DFT results

## monoclinic Mn2Al5 in #12
r²SCAN results
bulk resistivity times mean free path along the axis where the product is largest: 26.4 ×10⁻¹⁶ Ω m²